Computed values

TiNiGe (#129), V_Ni⁰ center, supercell of 24 atoms by GGA-PBEsol => density of electronic states g(E) within roughly 0.4 eV on either side of the Fermi level 0.591 states/eV per atom
Sc6PAs5 (#12) by HISS => density of electronic states g(E) within roughly 0.4 eV on either side of the Fermi level 0.070 states/eV per atom
LaPtGa2Al(100) (#44), slab thickness = 12.8 Å by GGA-PBEsol => E_vac − E_F 4.06 eV
Sr3ScTi2O9 (#164), F_O center (next to 2 Ti), 1 out of 18 by r²SCAN => energy of substitution -3.46 eV
Y2NiZn(110) (#123), slab thickness = 12.1 Å by mBEEF => density of electronic states g(E) within roughly 0.2 eV on either side of the Fermi level 0.704 states/eV per atom
Ti4Mo3, (10-11) surface slab, ~11 Å thick ({433} of the parent cubic lattice), outermost Ti replaced by Nb by GGA-PBEsol => density of electronic states g(E) within roughly 0.2 eV on either side of the Fermi level 1.535 states/eV per atom
Ir2CuAl4(10-11) (#166), slab thickness = 10.8 Å by HISS+SOC => density of electronic states g(E) within roughly 0.2 eV on either side of the Fermi level 0.271 states/eV per atom
KNaTa2O6 (#123) by r²SCAN (remark: doubtful: two programs disagree under PBEsol) => ΔE_f -2.93 eV/atom
Mn2Cr3FeO8 (#166), Fe_Cr⁰ center, supercell of 28 atoms by r²SCAN => total spin moment m_s of the cell 10 μB, highest spin magnetic moment among all atomic sites 4.040 μB
Na2CN2 (C2/m), (010) surface, 14.8 Å film by GGA-PBEsol => ionization energy 4.42 eV
NaAg2TlSe2(11-20) (#164), slab thickness = 6.7 Å by HISS+SOC => ionization energy 5.46 eV
caesium hexafluoroiridate(IV) (#225), V_Ir⁰ center, supercell of 36 atoms by r2SCAN+D3(BJ) => density of electronic states g(E) within roughly 0.4 eV on either side of the Fermi level 0.694 states/eV per atom, spin polarization near E_F -81.74 %, total spin moment m_s of the cell 7 μB, highest spin magnetic moment among all atomic sites 1.017 μB
Ti2GeN (#166) by GGA-PBEsol => density of electronic states g(E) within roughly 0.2 eV on either side of the Fermi level 0.620 states/eV per atom, ⟨v_F⟩ 4.107 10⁵ m/s, shear modulus (VRH average) 54.18 GPa, Young's modulus (Voigt–Reuss–Hill average) 147.2 GPa, elastic constant C11 251.5 GPa, elastic constant C12 138.7 GPa
Hf8C3N3S2 (#164), V_C⁰ center (site 2 of 2), 48-atom simulation cell, with respect to the elemental phases by PET-OMAD-S (machine-learned potential) => defect formation energy 2.15 eV
InAsF6(11-20) (#148), slab thickness = 11.4 Å by MACE-MPA-0 (machine-learned potential) (remark: doubtful) => surface energy 0.11 J m⁻²
NbPdZn2(110) (#123), slab thickness = 4.1 Å by r²SCAN => mean nearest-neighbour distance 2.616 Å, z_max − z_min of the slab's atomic positions 2.107 Å, shortest interatomic distance 2.578 Å
ordered Mg0.2Cd0.8S(100) (#119), slab thickness = 8.2 Å by HSE => mean nearest-neighbour distance 2.461 Å, z_max − z_min of the slab's atomic positions 6.601 Å, shortest interatomic distance 2.378 Å
HfNb2Ga2 (#127) by GGA-PBEsol => elastic constant C33 261.3 GPa, elastic constant C44 125.7 GPa, ν_H 0.233, longitudinal wave velocity of the polycrystalline aggregate 5.578 km/s, isotropic aggregate V_S 3.291 km/s, θ_D^el 421.8 K
ordered Hf1.5Zr0.5Pd (#99) by HSE => density of electronic states g(E) within roughly 0.2 eV on either side of the Fermi level 0.508 states/eV per atom
TiGa6 (P63/mmc), Mg substituting for Ti, 1 in 6 by GGA-PBEsol => density of electronic states g(E) within roughly 0.4 eV on either side of the Fermi level 0.372 states/eV per atom
Ba3Si2GeO9 (#166) by SevenNet-0 (machine-learned potential) => bulk modulus B 117 GPa
sudovikovite (platinum(IV) selenide) by LDA (VWN) (remark: doubtful: the average over energy may be far from the value at the Fermi level itself, and can even change the other way) => density of electronic states g(E) within roughly 0.4 eV on either side of the Fermi level 0.271 states/eV per atom
BaAu2 (#141) by HSE12 => calculated energy band gap 0.00 eV
ordered AgTe0.5S0.5 (#7) by r²SCAN => unit-cell edge length a 4.352 Å, unit-cell parameter b 5.589 Å, c lattice constant 8.743 Å